NaLi(N<sub>3</sub>)<sub>2</sub> (Pnma) / PBE0 / DFT-PBE0 energy gap E<sub>g</sub>: 5.88 eV